Li₄GeO₄ (Cmcm), at T = 600 K by r2SCAN => lattice thermal conductivity within one 100 nm grain (a) 4.0 W/(m K), lattice thermal conductivity within one 100 nm grain (b) 3.6 W/(m K), lattice thermal conductivity within one 100 nm grain (c) 4.8 W/(m K)
I-WCu₂Se₄ by r2SCAN and r2SCAN+rVV10 => largest Pockels coefficient 3.81 pm/V, largest n3r 72.0 pm/V, largest n3r over the permittivity along the field 9.62 pm/V
CaC₂O₂N₂ (R3c), at T = 300 K by r2SCAN => frequency below which heat is carried (50%) 81 cm-1, frequency below which heat is carried (90%) 321 cm-1
scandium tantalum oxide ScTaO₄ (Pnc2) by HSE06 => electronic permittivity 4.38, refractive index 2.09, birefringence 0.067, reflectance below the gap 0.125, electronic polarisability 8.84 Å³ per formula unit
Na₂GeO₃ (Cmc2₁) by r2SCAN (remark: signs depend on the cell's orientation) => piezoelectric stress coefficient (e15) 0.11 C/m², piezoelectric stress coefficient (e24) 0.12 C/m², piezoelectric stress coefficient (e31) 0.19 C/m², piezoelectric stress coefficient (e32) 0.24 C/m², piezoelectric stress coefficient (e33) -0.92 C/m²
BaMg5Sb4 (P-3m1), holes by r2SCAN + spin-orbit coupling (remark: The undoped crystal's own electrons and holes change the coefficient by 10 μV/K or more up to 10¹⁸ per cm³ at 600 K and up to 10¹⁹ at 900 K, and the second set's often at heavier doping and lower temperature too. Those values, of which some even have their sign reversed, hang on the gap, and on giving electrons and holes the same relaxation time. r2SCAN usually makes a gap too narrow. HSE06 gives these bands a gap of 0.65 eV) => Seebeck coefficient at 600 K (doping 1e+18 per cm³) 457 μV/K, Seebeck coefficient at 600 K (doping 1e+19 per cm³) 294 μV/K, Seebeck coefficient at 600 K (doping 1e+20 per cm³) 140 μV/K, Seebeck coefficient at 600 K (doping 1e+21 per cm³) 45 μV/K
Zn3MoN4 (Pmn21) by r2SCAN => band gap at 300 K in r2SCAN 2.14 eV
half-Heusler NiMgSb (F-43m) by PBEsol + spin-orbit coupling => resistivity rise at 300 K 0.37 % per K, resistivity at 77 K 1.2 μΩ cm, resistivity of 8nm wire along best of three axes at 300 K 19 μΩ cm, current weighted mean free path at 300 K 13 nm, Drude lifetime at 300 K 17 fs, electronic thermal conductivity by Wiedemann Franz at 300 K 86 W/(m K)
La₄N₂Te₃ (Pnma), at T = 300 K by r2SCAN+rVV10 => lattice thermal conductivity within one 100 nm grain (a) 0.88 W/(m K), lattice thermal conductivity within one 100 nm grain (b) 1.6 W/(m K), lattice thermal conductivity within one 100 nm grain (c) 0.93 W/(m K)
Na₃InP₂O₈ (C2/m) by r2SCAN => band gap at 300 K in r2SCAN 3.29 eV
magnesium zinc nitride Mg₅ZnN₄ (Pmmn) by r2SCAN => rms displacement at 298 K (Mg, a) 0.081 Å, rms displacement at 298 K (Mg, b) 0.082 Å, rms displacement at 298 K (Mg, c) 0.071 Å, rms displacement at 298 K (Zn, a) 0.073 Å, rms displacement at 298 K (Zn, b) 0.073 Å, rms displacement at 298 K (Zn, c) 0.087 Å
Ag3Sb (Pmm2) by PBEsol + spin-orbit coupling => superconducting temperature at other mu star (0.10) 1.6 K, superconducting temperature at other mu star (0.16) 0.70 K
fresnoite (TiBa₂Si₂O₈) by r2SCAN (remark: signs depend on the cell's orientation) => electrons' part of the Pockels coefficient (r51) 1.28 pm/V, electrons' part of the Pockels coefficient (r13) 1.23 pm/V, electrons' part of the Pockels coefficient (r33) -0.50 pm/V
NH₄Ni(HCO₂)Cl₂ (C2/c) by r2SCAN+U+rVV10 (remark: without LO-TO splitting) => top optical phonon 3406 cm⁻¹
aluminum molybdenum oxide AlMoO₃ (P2₁/m), at T = 300 K by r2SCAN+U => frequency below which heat is carried in 100 nm grains (50%) 122 cm-1, frequency below which heat is carried in 100 nm grains (90%) 290 cm-1
PdS2 (C2/m), at 300 K by r2SCAN+rVV10 => lattice thermal conductivity within one 100 nm grain (a) 0.68 W/(m K), lattice thermal conductivity within one 100 nm grain (b) 23 W/(m K), lattice thermal conductivity within one 100 nm grain (c) 8.9 W/(m K)
MgVO2 (Fd-3m) by r2SCAN+U => highest phonon frequency 640 cm-1, highest longitudinal phonon frequency at gamma 640 cm-1, mean phonon frequency 374 cm-1, Debye temperature of the mean phonon frequency 717 K, widest phonon gap 0 cm-1, zero point energy 69.5 meV/atom
CsGdC₂O₆ (P-1) by r2SCAN and HSE06 => static permittivity 7.8
CaZnSn (P63/mmc) by r2SCAN + spin-orbit coupling (remark: The undoped crystal's own electrons and holes change the coefficient by 10 μV/K or more up to 10²⁰ per cm³ at 300 K, up to 10²⁰ at 600 K and up to 10²⁰ at 900 K, and the second set's often at heavier doping and lower temperature too. Those values, of which some even have their sign reversed, hang on the overlap, and on giving electrons and holes the same relaxation time. r2SCAN can close a real gap. HSE06 gives these bands no gap) => undoped Seebeck coefficient (a, 300 K) -31 μV/K, undoped Seebeck coefficient (a, 600 K) -45 μV/K, undoped Seebeck coefficient (a, 900 K) -48 μV/K, undoped Seebeck coefficient (c, 300 K) -46 μV/K, undoped Seebeck coefficient (c, 600 K) -109 μV/K, undoped Seebeck coefficient (c, 900 K) -113 μV/K
Sc₂Cu₂Ge₄O₁₃ (P2₁/m) by HSE06 => electronic permittivity 3.34, refractive index 1.83, birefringence 0.100, reflectance below the gap 0.085, electronic polarisability 27.5 Å³ per formula unit
strontium nickel fluoride SrNi₂F₆ (P-31m) by r2SCAN+U and HSE06 => static permittivity 5.8
titanium boride Ti₃B₄ (Immm) by r2SCAN => phonon energy below which half of the resistivity at 77 K lies 34 meV
lithium titanium telluride LiTiTe₂ (P-3m1) by r2SCAN => net moment 0.25 μB per atom
Ga₂MgSiN₄ (I-42m) by r2SCAN => rms displacement at 298 K (N, c) 0.064 Å, rms displacement at 298 K (N, perpendicular to c) 0.061 Å
CuP₂O₆ (C2/c) by HSE06 => electronic permittivity 2.38, refractive index 1.54, birefringence 0.111, reflectance below the gap 0.046, electronic polarisability 9.75 Å³ per formula unit
4H-ZnS (P6₃mc), conduction electrons by r2SCAN + spin-orbit coupling => Seebeck coefficient at 900 K (doping 1e+19 per cm³) -241 μV/K, Seebeck coefficient at 900 K (doping 1e+20 per cm³) -90 μV/K
In₂ZnTe₂S₂ (P1) by r2SCAN + spin-orbit coupling => undoped Seebeck coefficient (best conducting, 900 K) -198 μV/K, undoped Seebeck coefficient (second, 900 K) -605 μV/K, undoped Seebeck coefficient (third, 900 K) -665 μV/K
K2NiF4-type NiRb₂F₄ by r2SCAN+U (remark: without LO-TO splitting) => top optical phonon 389 cm⁻¹
InTeSe₃ (P2₁/m), valence-band holes by r2SCAN + spin-orbit coupling (remark: The undoped crystal's own electrons and holes change the coefficient by 10 μV/K or more up to 10²¹ per cm³ at 300 K, up to 10²¹ at 600 K and up to 10²¹ at 900 K, and the second set's often at heavier doping and lower temperature too. Those values hang on the overlap, and on giving electrons and holes the same relaxation time. r2SCAN can close a real gap. HSE06 gives these bands no gap) => highest power factor over relaxation time (300 K) 1.9 ×10¹⁰ W/(m K² s), highest power factor over relaxation time (600 K) 5.8 ×10¹⁰ W/(m K² s), highest power factor over relaxation time (900 K) 7.3 ×10¹⁰ W/(m K² s)
strontium lanthanum copper selenide SrLaCuSe₃ (Cmcm) by HSE06 => electronic permittivity 6.27, refractive index 2.50, birefringence 0.151, reflectance below the gap 0.184, electronic polarisability 23.8 Å³ per formula unit
In₂BaTe₂S₂ (Cccm), at T = 300 K by r2SCAN+rVV10 => frequency below which heat is carried in 100 nm grains (50%) 39 cm-1, frequency below which heat is carried in 100 nm grains (90%) 120 cm-1
Mg2(BO3)F (Pnma), at 600 K by r2SCAN => median free path (heat carriers) 7.2 nm, median speed (heat carriers) 3.9 km/s, median lifetime (heat carriers) 1.7 ps